Simulation summary

r2SCAN ΔSCF on r2SCAN+rVV10 geometries gives a surface Ga atom (bonded to 3 O, and to C of the adsorbate; 2.0 Å below the adsorbate-free surface's top heavy atom) beside reacted AlEt3 (split into C4H10Al (on O) and C2H5 (on Ga)) on amorphous InGaZnO4 surface at a coverage of 6.9 OH per nm² (coverage 0.86 per nm²) (remark: its lab check passed, but had no case like this; one small patch, and a learned potential made the glass; the surface is metastable, as it has a lower form; other products may be lower) a ΔBE(Ga 2p3/2) vs. the substrate peak of -0.11 eV, a ΔBE_initial(Ga 2p3/2) vs. substrate peak of -0.07 eV and a final-state contribution to the Ga 2p3/2 core-level shift relative to the substrate peak of -0.04 eV.